compound & case & functional & remark & intensity-weighted mean harmonic frequency [1/cm] \\
\hline
Q³ α-cristobalite SiO$_{2}$(101) surface (4.9 SiOH nm⁻²) & band of the bend of OH bonded to Si (mixed with the Si-O stretch of OH bonded to Si; motion of the slab's own bonds; 2 modes per cell) at the reacting site before the step O-H* + Mo(NMe2)4 → O-Mo(NMe2)3* + HNMe2, 1.6 nm² cell & rev-vdW-DF2 & such values missed their lab check in r2SCAN+rVV10 & 976 \\